Within DFT (r2SCAN), the point defect B_Sc in ordered Sc0.125Al0.875N in Cm (alloy with an ordered atomic arrangement) is found to have a unpaired electrons (charge +1) of 1 and a unpaired electrons (charge 0) of 0.0.
The point defect Ag_B in zinc-blende BP was studied in DFT (r2SCAN) (remark: the spin is unsure), where its unpaired electrons (charge +1) equals 1, its unpaired electrons (charge 0) equals 0.0, its unpaired electrons (charge -1) equals 1, its local moment on the Ag atom (charge +1, in its PAW sphere) equals 0.15 μB and its local moment on the Ag atom (charge -1, in its PAW sphere) equals 0.16 μB.
Within r²SCAN+rVV10, Ag on Cd's site in zinc-blende CdTe in F-43m is found to have a unpaired electrons (charge 0) of 1, a unpaired electrons (charge -1) of 0.0 and a local moment on the Ag atom (charge 0, in its PAW sphere) of 0.06 μB.
Within DFT (r2SCAN), Zr on Zn's site in zinc-blende ZnS in F-43m (remark: the spin is unsure) is found to have a unpaired electrons (charge +2) of 0.0, a unpaired electrons (charge +1) of 1, a unpaired electrons (charge 0) of 2, a local moment on the Zr atom (charge +1, in its PAW sphere) of 0.64 μB and a local moment on the Zr atom (charge 0, in its PAW sphere) of 1.14 μB.
Bi on Ga's site in luzonite Ga3AlAs4 in P-43m (an ordered alloy) was studied in DFT (r2SCAN), where its unpaired electrons (charge +2) equals 0.0, its unpaired electrons (charge +1) equals 1, its unpaired electrons (charge 0) equals 0.0 and its local moment on the Bi atom (charge +1, in its PAW sphere) equals -0.01 μB.